DFT results

1. pair of bare Cu(111) and, as its reference, amorphous SiO2 with 4.1 OH/nm², initial uptake of HfI4 after the inhibitor pyridine (100 Pa; a full layer wherever it stays), precursor at 10 Pa: transition-state theory on r2SCAN+rVV10 (no better than guessing on published processes) (remark: this method missed its lab check on sticking probabilities; first steps on ideal surfaces, not a film's selectivity; one patch of a glass that a learned potential made; the limits are for a further step that takes 1 s or no time; the reference surface relaxed to a lower form; the slab has a lower form; this approach missed its lab check on selectivity; uptake on Cu(111) is rough) log10 uptake-rate ratio, Cu(111) over SiO2, at 150 °C (lower bound) -19.1, log10 uptake-rate ratio, Cu(111) over SiO2, at 250 °C (lower bound) -18.7, upper limit of the log10 uptake-rate ratio Cu(111)/SiO2 at 150 °C -9.5, upper limit of the log10 uptake-rate ratio Cu(111)/SiO2 at 250 °C -8.7